Calculated properties

formula  symmetry  system  theory  result
LaY2ScO6  Cm  (010) surface, 3.7 Å film  hybrid DFT (HSE06)  mean NN distance 2.096 angstrom; height difference between the highest and lowest nuclei in the film 2.821 angstrom; shortest interatomic distance d_min 1.935 angstrom
Sr2IrGa2 intermetallic  C2/m  (010) facet, 4.3 Å thick film  DFT (PBEsol)  mean NN distance 2.650 angstrom; height difference between the highest and lowest nuclei in the film 4.023 angstrom; shortest interatomic distance d_min 2.407 angstrom
Ta2WMn intermetallic  -  film with its surfaces parallel to the (100) planes, approx. thickness: 9 Å, orientation: {110} (parent cubic basis), substitution: Fe for outermost Mn  DFT (PBEsol)  mean NN distance 2.616 angstrom; height difference Δz between the highest and lowest atoms 6.702 angstrom; nearest-neighbour distance from a substitution site to the rest of the slab 2.490 angstrom
wolframite-type GaTaO4  P2/c  (010) surface, 16.7 Å film  hybrid DFT (HSE06)  mean NN distance 1.903 angstrom; height difference between the highest and lowest nuclei in the film 15.48 angstrom; shortest interatomic distance d_min 1.862 angstrom
TaPd5Al4  P4/mmm  (110) surface, 6.3 Å film  DFT (r2SCAN)  mean NN distance 2.564 angstrom; height difference between the highest and lowest nuclei in the film 4.440 angstrom; shortest interatomic distance d_min 2.470 angstrom
La2Pd2In intermetallic  P4/mbm  (100) facet, 7.8 Å thick film  DFT (r2SCAN)  mean NN distance 2.908 angstrom; height difference between the highest and lowest nuclei in the film 6.375 angstrom; shortest interatomic distance d_min 2.822 angstrom
niobium diphosphide (NbP2)  C2/m  (110) facet, 12.0 Å thick film  DFT (r2SCAN)  mean NN distance 2.428 angstrom; height difference between the highest and lowest nuclei in the film 11.18 angstrom; shortest interatomic distance d_min 2.172 angstrom
iridium telluride IrTe5  C2/m  (010) facet, 10.2 Å thick film  DFT (r2SCAN)  mean NN distance 2.669 angstrom; height difference between the highest and lowest nuclei in the film 8.394 angstrom; shortest interatomic distance d_min 2.506 angstrom
RuSn4  Ccce  (110) surface, 5.5 Å film  DFT (PBEsol)  mean NN distance 2.646 angstrom; height difference between the highest and lowest nuclei in the film 3.753 angstrom; shortest interatomic distance d_min 2.585 angstrom
RhPt5 intermetallic  Cmmm  (100) facet, 5.8 Å thick film  DFT (r2SCAN)  mean NN distance 2.708 angstrom; height difference between the highest and lowest nuclei in the film 3.786 angstrom; shortest interatomic distance d_min 2.688 angstrom
TiBi2 intermetallic  Fddd  (010) facet, 5.1 Å thick film  DFT (r2SCAN)  mean NN distance 2.847 angstrom; height difference between the highest and lowest nuclei in the film 3.562 angstrom; shortest interatomic distance d_min 2.685 angstrom
Y3Pd2Al intermetallic  P4/mmm  (101) facet, 9.9 Å thick film  DFT (r2SCAN)  mean NN distance 2.923 angstrom; height difference between the highest and lowest nuclei in the film 8.659 angstrom; shortest interatomic distance d_min 2.844 angstrom
FePt5Zn4 intermetallic  P4/mmm  (110) facet, 7.9 Å thick film  DFT (r2SCAN)  mean NN distance 2.609 angstrom; height difference between the highest and lowest nuclei in the film 6.296 angstrom; shortest interatomic distance d_min 2.571 angstrom
V4SbSe8  F-43m  (001) surface, 5.1 Å film  DFT (r2SCAN)  mean NN distance 2.448 angstrom; height difference between the highest and lowest nuclei in the film 3.089 angstrom; shortest interatomic distance d_min 2.367 angstrom
RuPdGa2 intermetallic  -  film with its surfaces parallel to the (110) planes, roughly 9 Å in thickness, outermost Ga sites occupied by Al  DFT (PBEsol)  mean NN distance 2.545 angstrom; height difference Δz between the highest and lowest atoms 6.489 angstrom; nearest-neighbour distance from a substitution site to the rest of the slab 2.572 angstrom
Pd2Au2Ag3 intermetallic  C2/m  (110) facet, 11.0 Å thick film  DFT (r2SCAN)  mean NN distance 2.777 angstrom; height difference between the highest and lowest nuclei in the film 10.29 angstrom; shortest interatomic distance d_min 2.744 angstrom